DFT results

With PET-OMat-S (machine-learned potential), we obtain for rhombohedral CdMg6Se3Te4 [R3m, No. 160] (remark: without LO-TO splitting) a highest-frequency Γ mode without LO–TO splitting of 299 cm⁻¹.